First-principles data

r2SCAN predicts that monoclinic InAl3AsBi3 [Cm, No. 8] (+1.2% isotropic strain within the (001) plane) has an E_strained − E_unstrained of 2.298 meV atom⁻¹ and an average in-plane normal stress (+ tensile, − compressive) of 0.973 GPa. PBEsol+D3 predicts that rhombohedral AlBiO3 [R-3, No. 148] (-1.2% isotropic strain within the (0001) plane) (remark: doubtful: it relaxed to a cell whose proportions differ from the given one's by over 8%) has an E_strained − E_unstrained of 2.225 meV atom⁻¹ and an average in-plane normal stress (+ tensile, − compressive) of -2.294 GPa.